DD-RSH-CAM gives Ir on Mg's site in MgAl2O4 spinel (Fd-3m) a closest iridium–oxygen distance, charge state 0 of 2.07 angstrom, a Δr(Ir) from the lattice site, q = 0 of 0.00 angstrom, a closest iridium–oxygen distance, charge state -2 of 1.91 angstrom, a Δr(Ir) from the lattice site, q = -2 of 0.82 angstrom, a closest iridium–oxygen distance, charge state -3 of 1.95 angstrom and a Δr(Ir) from the lattice site, q = -3 of 0.82 angstrom. DD-RSH-CAM predicts that Ir<sub>Si</sub> in zircon-type O<sub>4</sub>SiZr has a closest iridium–oxygen distance, charge state +3 of 1.72 angstrom, a Δr(Ir) from the lattice site, q = +3 of 0.32 angstrom, a closest iridium–oxygen distance, charge state +2 of 1.74 angstrom, a Δr(Ir) from the lattice site, q = +2 of 0.31 angstrom, a closest iridium–oxygen distance, charge state +1 of 1.80 angstrom and a Δr(Ir) from the lattice site, q = +1 of 0.00 angstrom. DFT-HSE06 gives Ir<sub>Pb</sub> in tetragonal O<sub>3</sub>PbTi a closest iridium–oxygen distance, charge state 0 of 1.95 angstrom, a Δr(Ir) from the lattice site, q = 0 of 1.43 angstrom, a closest iridium–oxygen distance, charge state -1 of 2.03 angstrom and a Δr(Ir) from the lattice site, q = -1 of 1.55 angstrom. DFT-r2SCAN predicts that Ir<sub>Hf</sub> in tetragonal HfO<sub>2</sub> (remark: this charge state isn't settled) has a closest iridium–oxygen distance, charge state +1 of 1.89 angstrom, a Δr(Ir) from the lattice site, q = +1 of 0.37 angstrom, a closest iridium–oxygen distance, charge state 0 of 1.97 angstrom, a Δr(Ir) from the lattice site, q = 0 of 0.34 angstrom, a closest iridium–oxygen distance, charge state -1 of 2.05 angstrom and a Δr(Ir) from the lattice site, q = -1 of 0.40 angstrom.